Calculated properties

wurtzite GaN in P6₃mc, Ca incorporated on the Ga sublattice adjacent to Fe incorporated on the Ga sublattice (Ca_Ga–Fe_Ga), charge 0, spin 2, about Cs symmetry, nucleus: Fe with 4 N at 1.82 to 1.95 Å, part of the defect and with the most spin | HSE06 (remark: transition-metal guests' couplings missed their lab check; the orbital term is left out, and may be large) | isotropic ⁵⁷Fe hyperfine coupling constant A_iso -14.0 MHz | axial component T of the ⁵⁷Fe hyperfine tensor (A∥ = a_iso + 2T) -1.48 MHz
hexagonal La₂O₃, Fe incorporated on the La sublattice (Fe_La), charge +1, spin 3, about Cs symmetry, nucleus: Fe with 4 O at 1.90 to 1.92 Å, part of the defect and with the most spin | PBEsol on HSE06 geometries (remark: transition-metal guests' couplings missed their lab check; not a gapped ground state in this method; the orbital term is left out, and may be large) | isotropic ⁵⁷Fe hyperfine coupling constant A_iso -9.61 MHz | axial component T of the ⁵⁷Fe hyperfine tensor (A∥ = a_iso + 2T) 0.05 MHz
diamond cubic Si in Fd-3m, Au on a lattice site adjacent to Fe at an interstitial site (Au_Si–Feᵢ), charge -1, spin 2, about Cs symmetry, nucleus: Fe with 9 Si at 2.41 to 2.88 Å and 1 Au at 2.53 Å, part of the defect and with the most spin | HSE06 (remark: transition-metal guests' couplings missed their lab check; the ground state is unsure; the orbital term is left out, and may be large) | isotropic ⁵⁷Fe hyperfine coupling constant A_iso -6.15 MHz | axial component T of the ⁵⁷Fe hyperfine tensor (A∥ = a_iso + 2T) 2.10 MHz